First-principles data

[HISS+SOC] MgAuP [P3m1], (11-20) surface, 4.1 Å film (remark: doubtful: this k-mesh is coarse for a metal): electron affinity (EA) = 3.96 eV
[N12] Ba2GeO2S2 [P21/m], (010) surface, 9.2 Å film: electron affinity (EA) = 2.25 eV
[hybrid DFT (HSE06)] Zn2Hg3Se2Te3 [#8], (010) surface plane, 8.7 Å thick film: electron affinity (EA) = 3.94 eV
[DFT (PBEsol)] Ga5P2AsSb2 [#44], (100) surface plane, 8.1 Å thick film: electron affinity (EA) = 4.13 eV
[hybrid DFT (HSE06)] Cd3SSe2 [#186], (10-10) surface plane, 11.0 Å thick film: electron affinity (EA) = 4.20 eV
[DFT-LDA] Ga3N2P [#156], (11-20) surface plane, 10.2 Å thick film: electron affinity (EA) = 4.66 eV
[mBEEF] VGeO4 [#109], (110) surface plane, 6.6 Å thick film: electron affinity (EA) = 5.78 eV
[HSE06+D3] TaS2H [R3m], sheet, 2 layers: electron affinity (EA) = 3.85 eV
[DFT (r2SCAN)] CdCa2O3 [#71], (001) surface plane, 5.0 Å thick film: electron affinity (EA) = 1.88 eV
[DFT (r2SCAN)] Hg3STe2 [#44], (100) surface plane, 8.9 Å thick film: electron affinity (EA) = 4.31 eV
[hybrid DFT (HSE06)] Bi2Sn2Ca [#166], (0001) surface plane, 8.9 Å thick film: electron affinity (EA) = 3.52 eV
[rVV10] SnGeSe3 [#14], nanosheet, thickness 1 layer: electron affinity (EA) = 4.28 eV
[HISS] BSe, sheet: electron affinity (EA) = 2.26 eV
[HISS] CdPb4S5 [#87], (100) surface plane, 9.2 Å thick film: electron affinity (EA) = 3.10 eV
[r2SCAN+D3(BJ)-ATM] IrRb4O4 [#87], (100) surface plane, 16.3 Å thick film (remark: not the ground state): electron affinity (EA) = 1.01 eV
[HISS+SOC] InCdSbSe, slab model of the (11-20) surface, around 9 Å in thickness, indices relative to the ordered structure's axes, outermost Sb exchanged for As: electron affinity (EA) = 3.87 eV
[DFT (PBEsol)] ZnBa2NAs [#11], (010) surface plane, 8.3 Å thick film: electron affinity (EA) = 2.15 eV
[hybrid DFT (HSE06)] CdPb2Te3 [#164], (11-20) surface plane, 11.1 Å thick film: electron affinity (EA) = 3.85 eV
[HSE12] silver metaborate (AgBO2) [#15], (001) surface plane, 7.6 Å thick film: electron affinity (EA) = 3.43 eV
[DFT (PBEsol)] InAl3P4 [Cm], (010) surface, 5.9 Å film: electron affinity (EA) = 4.50 eV
[HSE06+D3(BJ)] In8Te2Se3S3 [#8], nanosheet, number of layers: 2 (remark: doubtful): electron affinity (EA) = 4.09 eV
[hybrid DFT (HSE06)] calcium fluorotitanate (CaTiF6) [#225], (001) surface plane, 4.1 Å thick film: electron affinity (EA) = 3.70 eV
[r2SCAN+D4] lithium cadmium borate (LiCdBO3) [#2], (001) surface plane, 11.0 Å thick film: electron affinity (EA) = 2.94 eV
[DFT (r2SCAN)] RhKCs2F6 [#225], (110) surface plane, 6.4 Å thick film: electron affinity (EA) = 2.06 eV